First-principles data

With PET-OMAD-S (machine-learned potential), we obtain for trigonal SrSiBi2O8 (space group P-3, #147) (remark: doubtful: the cell is unstable against strain in DFT) a second-order elastic constant C11 of 71.36 GPa, a second-order elastic constant C12 of 53.60 GPa, a second-order elastic constant C13 of 24.93 GPa, a second-order elastic constant C33 of 63.38 GPa and a second-order elastic constant C44 of -12.17 GPa. Calculations on rhombohedral Mg4RhPd2Au (space group R-3m, #166) with GGA-PBEsol (remark: doubtful: the cell is unstable against strain in DFT) yield a second-order elastic constant C11 of 173.8 GPa, a second-order elastic constant C12 of 90.76 GPa, a second-order elastic constant C13 of 59.32 GPa, a second-order elastic constant C33 of 200.9 GPa and a second-order elastic constant C44 of 12.43 GPa. With MEAM (force field), we obtain for tetragonal Mn4Co3Ni (space group I4/mmm, #139) a second-order elastic constant C11 of 272.1 GPa, a second-order elastic constant C12 of 69.58 GPa, a second-order elastic constant C13 of 167.0 GPa, a second-order elastic constant C33 of 187.0 GPa and a second-order elastic constant C44 of 92.85 GPa. With PET-MAD-S 1.6 (machine-learned potential), we obtain for tetragonal Mg3SnSe4 (space group I-42m, #121) a second-order elastic constant C11 of 54.54 GPa, a second-order elastic constant C12 of 38.39 GPa, a second-order elastic constant C13 of 39.61 GPa, a second-order elastic constant C33 of 46.06 GPa and a second-order elastic constant C44 of -4.88 GPa.